* hexagonal Cu3Ru (space group P-6m2, no. 187): HISS+SOC (remark: doubtful) Fermi velocity averaged over the Fermi surface 6.302 10⁵ m/s
* NaCu2VSe4 (space group P-42m), on the lattice of AgCu2VSe4: BLYP calculated band gap 0.70 eV
* hexagonal NiTiP (space group P63/mmc, no. 194): PBEsol D(E) averaged from about 0.2 eV below to about 0.2 eV above EF 0.717 states/eV per atom, shear modulus (VRH average) 82.84 GPa, E_VRH 216.1 GPa, c11 357.7 GPa, c12 195.8 GPa, c13 114.8 GPa
* rhombohedral In5NP2As2 (space group R3m, no. 160): HSEsol calculated band gap 0.00 eV
* monoclinic In4Hg4Sr3Ba (space group Pm, no. 6): r²SCAN+SOC D(E) averaged from about 0.4 eV below to about 0.4 eV above EF 0.444 states/eV per atom
* rhombohedral AgCaSI (space group R-3m, no. 166): rVV10 bulk elastic modulus 30 GPa
* Mo2TiTe6 (space group C2/m): HSE06 calculated band gap 0.00 eV
* trigonal Zn4HgCdTe6 (space group P3m1, no. 156): LDA cell volume per atom 30.0 Å³ per atom
* Rh3In (space group Pm-3m): r²SCAN+SOC calculated band gap 0.00 eV
* vulcanite CuTe: rVV10 lowest zone-center optical phonon frequency (negative if imaginary) 64.19 cm⁻¹
* orthorhombic TiSi3C4 (space group Amm2, no. 38): WC (remark: doubtful) directionally averaged hole effective mass (harmonic mean) 1.333 mₑ
* Ca3Mg3Ag5Au (space group Cm): r2SCAN volumetric mass density 5.665 g cm⁻³, ⟨dNN⟩ 2.837 Å, a 8.191 Å, lattice parameter b 14.22 Å, c-axis length 5.429 Å, conventional-cell β 120.5 °
* monoclinic GaNaAs (space group C2/m, no. 12), at 1.5 GPa: HSE06 calculated smallest direct gap 1.079 eV
* NaLiAg2HfS4 (space group P-42m), -1% biaxial strain in the (001) plane: DSH calculated band gap 3.74 eV
* Sr2ThAg2S5 (space group C2/m): HSE06 E_f -1.64 eV per atom
* tetragonal ZrNaKCl6 (space group I-4, no. 82): r2SCAN (remark: doubtful) directionally averaged hole effective mass (harmonic mean) 2.191 mₑ
* RbCsSc2Se4 (space group P-6m2), on the lattice of RbCsSc2S4: r2SCAN ⟨dNN⟩ 2.825 Å, average nearest-neighbor distance at the 3-coordinate Se site 2.671 Å
* cubic PbRhNb (space group F-43m, no. 216): r2SCAN average electron effective mass 0.24 mₑ
* monoclinic MoTaNb2 (space group C2/m, no. 12), on the lattice of Nb2WMo: LDA (VWN) calculated band gap 0.00 eV
* rhombohedral MoZrS4 (space group R3m, no. 160): r²SCAN+D3(BJ) calculated band gap 0.00 eV
* tetragonal MnFr2I2Cl4 (space group I4/mmm, no. 139): LAK net magnetic moment μ 0.33 μB/atom
* trigonal BiMgBaH (space group P3m1, no. 156): PBEsol calculated band gap 1.20 eV
* hexagonal SnInSb (space group P63mc, no. 186): r2SCAN a 4.311 Å, c-axis length 11.18 Å, volumetric mass density 6.560 g cm⁻³, ⟨dNN⟩ 3.044 Å
* rhombohedral ordered GaAs0.8Sb0.2 (space group R3m, no. 160), at 3 GPa: PBEsol (remark: without LO-TO splitting) highest optical phonon frequency at Γ 277 cm⁻¹
* trigonal ReNbS3Se (space group P3m1, no. 156): rVV10+SOC net magnetic moment μ 0.04 μB/atom
* tetragonal ZnK2GeO4 (space group I-4, no. 82): PBEsol directionally averaged hole effective mass (harmonic mean) 2.460 mₑ, shear modulus (VRH average) 24.73 GPa, E_VRH 65.38 GPa, c11 133.7 GPa, c12 40.45 GPa
* monoclinic NiMn3Fe2 (space group C2/m, no. 12), on the lattice of Fe2Pd3Ni: SOGGA11 D(E) averaged from about 0.2 eV below to about 0.2 eV above EF 1.824 states/eV per atom, spin polarization around the Fermi energy -16.72 %, maximum atom-resolved spin moment 3.248 μ_B
* rhombohedral AlGa3P2Sb2 (space group R3m, no. 160), +1.2% uniaxial strain along [11-20]: PET-OMAD-S (machine-learned potential) (remark: without LO-TO splitting) highest optical phonon frequency at Γ 413 cm⁻¹
* monoclinic Ti4Bi2O11 (space group C2/m, no. 12), +2% biaxial strain in the (001) plane: HSE06 calculated band gap 3.57 eV; vs experiment: unstrained Ti4Bi2O11 (monoclinic, C2/c): optical gap 3.24 eV (powder, UV-Vis diffuse reflectance)
* orthorhombic MoW2Ta3 (space group Cmm2, no. 35): HSE06 calculated band gap 0.00 eV
* tetragonal AlW (space group P4/nmm, no. 129): HSE06 D(E) averaged from about 0.2 eV below to about 0.2 eV above EF 0.281 states/eV per atom, Fermi velocity averaged over the Fermi surface 7.039 10⁵ m/s
* tetragonal WGe2 (space group I4/mmm, no. 139), -0.75% uniaxial strain along [100]: PET-OMAD-S (machine-learned potential) E_strain 0.710 meV/atom, uniaxial normal stress (compression negative) -2.097 GPa